Simulation summary

* ZnGaAsTe(11-20) in R3m: r2SCAN+rVV10 IP 5.2 eV
* AgScSe2 (silver scandium selenide) in P-3m1, (10-12) facet: r2SCAN meta-GGA IP 5.7 eV
* K3SbSe3(100) in P2_13: r2SCAN+rVV10 IP 4.3 eV
* wurtzite-stannite Cu2MgSiSe4(010): r2SCAN+rVV10 IP 5.1 eV